Computed values

Compound; System; Theory; Remark; Log10 of the uptake rate on TiN(100) over that on Si3N4 (250 °C); Log10 of the uptake rate on TiN(100) over that on Si3N4 (350 °C)
bare (100)-oriented TiN relative to amorphous Si3N4 with surface group densities of 4.3 nm⁻² for NH2 and 4.3 nm⁻² for NH; "initial uptake of (2,4-dimethylpentadienyl)(ethylcyclopentadienyl)ruthenium after the inhibitor 3-hexyne (100 Pa; a full layer wherever it stays), precursor at 10 Pa"; transition-state theory on optB88-vdW//r2SCAN+rVV10 (no better than guessing on published processes); "r2SCAN+rVV10 missed its lab check on sticking probabilities; first steps on ideal surfaces, not a film's selectivity; one patch of a glass that a learned potential made; the slab has a lower form; this approach missed its lab check on selectivity; uptake on Si3N4 may be too low; uptake on TiN(100) is rough"; -33.2; -28.8